Simulation summary

* MoSi2, step along [3-31] on the (110) surface, C11b structure, unreconstructed, one layer high: r²SCAN+rVV10 on rescaled PBEsol geometries (remark: this method missed its lab check) step formation energy per length (extrapolated to an isolated step from terraces 3.4 to 10.2 Å wide) 136.7 meV/Å
* Au diffusion along the coincidence-site-lattice interface between Ir(111) and O-terminated α-quartz SiO2(0001), 13:4 lattice match, 13.9° rotation, strains of -0.4% and -0.4% in SiO2: r2SCAN (remark: this method missed its lab check; an idealized interface; may depend on the cell's width) migration barrier of the Au interstitial or interstitialcy (along [-101]) 1.57 eV, migration barrier of the Au interstitial or interstitialcy (along [1-21]) 1.57 eV
* YAl3N4 (Cm), substitutional barium impurity at the yttrium site, ordered alloy: r²SCAN with HSE06 band edges (remark: this method missed its lab check on levels) zero phonon line (electron capture at charge 0) 2.15 eV, relaxation energy (electron capture at charge 0) 0.62 eV, mean phonon energy (electron capture at charge 0) 57 meV, lower bound on the Huang Rhys factor (electron capture at charge 0) 10.9, classical barrier to nonradiative capture (electron capture at charge 0) 0.93 eV, emission width at 300 K (electron capture at charge 0) 0.50 eV
* encounter complex of ScBr3 and SiF2 preceding the gas-phase insertion that yields Sc(SiBrF2)Br2, spin singlet: r²SCAN-D4//ωB97X-D3(BJ) (remark: not checked against measurements) enthalpy at 298 K relative to the separated reactants -115.3 kJ/mol
* diffusion of the pair of substitutional Si and a vacancy on Ru sites along the Σ5 (210)[001] symmetric tilt grain boundary in CsCl-type RuAl: RPBE (remark: not checked against measurements) migration barrier (along [001]) 2.40 eV
* amorphous SiO2 with 1.4 free OH per nm², ligand transfer O* + Hacnac → O-H* + acnac* (acnac = 4-iminopent-2-en-2-olate), which hands acnac to a top Si atom (originally bonded to 4 O), 1.45 nm² cell: HSE06-D3(BJ)//r²SCAN+rVV10 (remark: not checked against measurements; a higher saddle may lie on the way; another Si also takes a fifth neighbour, which the equation doesn't show; one patch of a glass that a learned potential made; the barrier may be largely the molecule's release from another site; the site is in a strained three-membered ring; the surface is metastable, as it has a lower form) activation barrier (from the adsorbed state) 2.08 eV, transition-state energy (relative to the separated reactants) -0.19 eV, reverse barrier 1.01 eV
* interstitial H in amorphous In-Ga-Zn oxide (In:Ga:Zn = 5:1:3), 168-atom sample no. 5: HSE06 (relaxed in HSE06) + transition-state theory with r²SCAN prefactors (remark: a learned potential made the glass; the activation energy is too high, to judge by measurements; the highest saddle's energy is only estimated) log10 of the defect's diffusivity in cm²/s (charge +1, at 100 °C) -21.4, log10 of the defect's diffusivity in cm²/s (charge +1, at 200 °C) -16.9
* AlI3 adsorbed on Al/Sc-terminated Al3Sc(111) precovered with 2.5 (MeCp) per nm², A = 2.03 nm²: RPBE//rev-vdW-DF2 (remark: the same calculation in rev-vdW-DF2 missed its lab check on clean surfaces; the surface itself rearranges; it may split as it lands; may include a further rebuilding of the surface; the clean surface's cell may differ in width) change in adsorption energy from the clean surface (positive if weaker) 1.70 eV